At the r2SCAN+rVV10 level, BiBaH (space group I4/mmm, #139) shows a formation energy from the elements of -0.66 eV atom⁻¹.
According to r2SCAN, KP3S2 (space group P2_1/m, #11) has a formation energy from the elements of -0.37 eV atom⁻¹.
At the r2SCAN+rVV10 level, BaSb2 (space group P2_1/m, #11) shows a formation energy from the elements of -0.90 eV atom⁻¹.
According to r2SCAN+rVV10, AlCaGe (space group P-6m2, #187) has a formation energy from the elements of -0.53 eV atom⁻¹.
According to PBEsol, NbTi3Sb2 (space group P-4m2, #115) has a formation energy from the elements of -0.47 eV atom⁻¹.
At the r2SCAN+rVV10 level, TaO4Cl (space group C2, #5) shows a formation energy from the elements of -1.65 eV atom⁻¹.
According to r2SCAN+rVV10, Cs6Tl4Ca5Br20 (space group P1) has a formation energy from the elements of -1.90 eV atom⁻¹.
According to r2SCAN+rVV10, HfOBr (space group P4/nmm, #129) (no spin) has a formation energy from the elements of -2.21 eV atom⁻¹.